## copper(II) hexafluorozirconate (CuZrF₆) (space group P1̄, #2)
r²SCAN results
bulk modulus: 14 GPa